Compound & Symmetry & Case & Functional & Remark & Defect formation enthalpy ΔH_f [eV] \\
\hline
ordered W0.5Mo0.5C & Pmm2 & neutral C monovacancy (next to 4 Mo and 2 W), relative to the pure elements, supercell of 32 atoms & WC & doubtful: it includes the strain energy of another functional's geometry & 2.55 \\
Mo & - & neutral N interstitial defect, relative to the pure elements, supercell of 32 atoms & PET-OMat-S (machine-learned potential) & - & 0.36 \\
Ba3HfTi2O9 & Cmm2 & neutral Cu interstitial defect, relative to the pure elements, supercell of 30 atoms & optB88-vdW & doubtful: it includes the strain energy of another functional's geometry & 5.51 \\
MnTi2SnO6 & R3 & neutral Ti monovacancy (3-fold site), relative to the pure elements, supercell of 40 atoms & PBEsol & doubtful & 5.15 \\
NbWTe4 & P-6m2 & neutral Nb on the Te site (next to 3 Nb), relative to the pure elements, supercell of 24 atoms & MACE-MPA-0 (machine-learned potential) & doubtful: it includes the strain energy of another functional's geometry & 3.46 \\
IrO2 & P4_2/mnm & neutral Ir monovacancy, 24-atom supercell, O-rich conditions & PBE & doubtful & 0.40 \\
tetragonal ZrO2 & - & neutral Zr monovacancy, 24-atom supercell, O-rich conditions & PBEsol & doubtful & 5.90 \\
Rb2IrF6 & P-3m1 & neutral Ir self-interstitial, relative to the pure elements, supercell of 27 atoms & PBE & - & 3.04 \\
ordered Hf0.5Zr0.25Ti0.25O2 & Cmm2 & neutral O monovacancy (site 2 of 4), relative to the pure elements, supercell of 24 atoms & PBEsol & doubtful: it includes the strain energy of another functional's geometry & 6.48 \\
NiSi2 & Fm-3m & neutral Si on the Ni site, 24-atom supercell, Si-rich conditions & PET-OMat-S (machine-learned potential) & - & 2.32 \\
In2GaAs3 & P3m1 & neutral As vacancy (next to 3 Ga and 1 In), 24-atom cell, from the pure elements & PET-MAD-S 1.6+D3(BJ) (machine-learned potential) & - & 3.07 \\
ordered W0.5Mo0.5S0.5Se1.5 & P3m1 & neutral S monovacancy, relative to the pure elements, supercell of 24 atoms & PBE+D3(BJ) & - & 3.78 \\
Al3SbP2 & Cc & neutral Sb on the Al site (site 1 of 3), relative to the pure elements, supercell of 36 atoms & r²SCAN & - & 2.82 \\
Sn4SSe7 & - & neutral S-on-Se antisite (site 4 of 7) in a sheet, 36-atom cell, from the pure elements & MACE-MPA-0 (machine-learned potential) & - & -0.02 \\
PdSeS & P2_1/c & neutral Se monovacancy, relative to the pure elements, supercell of 24 atoms & rev-vdW-DF2 & - & 1.63 \\
Sn3Si8Ge & P31m & neutral Si monovacancy (next to 1 Ge and 3 Sn), relative to the pure elements, supercell of 36 atoms & LAK & doubtful: it includes the strain energy of another functional's geometry & 1.10 \\